Calculated properties

formula  theory  remark  300 °C reverse rate constant per site at unit coverages, log10(k/s⁻¹)
reaction Al(CH3CH(CH2)CH3)(Cp)* → Al(Cp)* + CH3CH(CH2)CH3* on Al-terminated θ-CuAl2(001)  harmonic transition-state theory on r²SCAN+rVV10//rev-vdW-DF2  the same calculation in rev-vdW-DF2 missed its lab check on barriers; the path may not begin at the reactant's pose  8.3
reaction O2* → 2 O* on Si-terminated TaSi2(10-12)  harmonic transition-state theory on r²SCAN+rVV10//rev-vdW-DF2  the same calculation in rev-vdW-DF2 missed its lab check on barriers; the surface itself rearranges; it probably has a faster way to split; no saddle, as the path falls straight to the products; a reactant or product has no intact minimum  -32.5
elementary step SiHOCH3* + * → CH3O* + SiH* on Si-terminated NbSi2(10-12)  harmonic transition-state theory on rev-vdW-DF2  this method missed its lab check on barriers  6.9
elementary step Mo(NH3)(CO)2* → Mo(CO)2* + NH3* on the Mo/N termination of β-Mo2N(001)  harmonic transition-state theory on optB88-vdW//rev-vdW-DF2  the same calculation in rev-vdW-DF2 missed its lab check on barriers; the surface itself rearranges; the program warned about an electronic state  3.6